Simulation summary

compound, case, functional, remark, number of electrons that the defect gives the bottom electrode's own atoms (Bader), number of electrons that the defect gives the top electrode's own atoms (Bader), Bader charge of the moved O [e], depth of the moved O past the electrode's first metal plane [Å]
"shorted ZrO2 FeCAP (Pca21 phase, (001) orientation) with RhAl(110) on both sides", "8 cation planes thick, CsCl-type RhAl strained to fit the film, abrupt single-domain model, polarization counted from cubic fluorite, polarized from bottom to top, with one O moved from the film's outermost layer into the electrode at the bottom interface, one per 80 Å², neutral cell", r2SCAN+rVV10, not checked against measurements; the moved atom left the layer that it was put in, -0.45, 0.09, -1.56, 0.35